Calculated properties

When the band of the Hf-O stretch of OH bonded to Hf (one mode per cell) at the reacting site after the step O-Hf(NEtMe)(OH)2* + H2O → O-Hf(OH)3* + HNEtMe (earlier: Hf(NEtMe)4 binds at O-H and loses NEtMe as HNEtMe, then H2O replaces the grafted group's NEtMe with OH, releasing HNEtMe (twice)) on hydroxylated α-cristobalite SiO2(101) (single silanols, 4.9 OH/nm²) (supercell cross-section 1.6 nm²) is calculated with rev-vdW-DF2 (remark: such values missed their lab check in r2SCAN+rVV10; the product may have lower forms), the harmonic wavenumber is 681 cm^-1.